First-principles data

* CaLa2Ni2 (110) surface in Cmmm, film thickness 12.1 Å: vdW-DF-cx WF 2.75 eV
* Ti3Fe8Al in P3m1, neutral point defect v_Fe (site 1 of 4), relative to the pure elements, supercell of 36 atoms: rMS-RPBEl (remark: doubtful: it includes the strain energy of another functional's geometry) formation enthalpy 2.11 eV
* YCo2AlC in Cmcm, (100) surface, 5.7 Å film: r2SCAN meta-GGA WF 4.25 eV
* InGaO3 II, point defect As_O (4-fold site), substituted fraction x = 1/18: DD-r2SCANH net μ_spin per cell 1 Bohr magnetons, maximum site-projected spin moment 0.361 Bohr magnetons